formula & system & functional & remark & binding energy per atom against free atoms (positive if bound) [eV] & energy to split into adsorbed clusters of 2 and 2 atoms [eV] \\
\hline
Ta_4/CH$_{3}$–Si(111) (one CH$_{3}$ on each top-layer Si atom) & lowest-energy structure found, unreacted with the surface & HSE06+D3(BJ)//r2SCAN+rVV10 & the same calculation in r2SCAN+rVV10 missed its lab check; rests on an intact structure that is metastable against reacting with the surface & 3.99 & 6.48 \\